Simulation summary

According to optB88-vdW//r2SCAN+rVV10, the reaction AsH3 → AsH2* + H* (opening one of the surface's Si-O bonds) on dried a-SiO2 substrate with strained Si exposed at the surface and free OH at 1.4 groups/nm² (surface cell area 1.45 nm²) (remark: r2SCAN+rVV10 missed its lab check on barriers; one patch of a glass that a learned potential made; the slab has a lower form) has an activation barrier (from the adsorbed state) of 1.10 eV and a transition-state energy (relative to the separated reactants) of 0.68 eV.

At the r2SCAN+rVV10 level, a parallel bilayer of MgCl2 on H-MoTe2 in AbA BcA stacking (stacking listed bottom to top, anions in uppercase, layers strained to a common in-plane lattice constant) (remark: not checked against measurements) shows an interlayer spacing between the facing atomic planes of 3.460 Å, an electrostatic potential step (vacuum above minus below) of 162.4 mV, an interlayer shear mode of rigid layers of 16.7 cm-1, an interlayer breathing mode of rigid layers of 33.8 cm-1 and an electron transfer from the lower layer to the upper of -3.51 ×10¹² cm⁻².

At the DFT-r2SCAN level, polar orthorhombic (Pca21) ZrO2 with Ti on 6.25% of the cation sites (stress-free, one quasi-random Zr30Ti2O64 cell, uniform polarization reversal with the polar and spacer layers swapping roles) (remark: not checked against measurements; another path to the same state is lower) shows a switching barrier of 55.3 meV per formula unit.

At the DFT-PBEsol level, RuAl (space group #221) (under [100] uniaxial tensile stress) (remark: not checked against measurements) shows an engineering tensile strain at the peak stress of 15 %.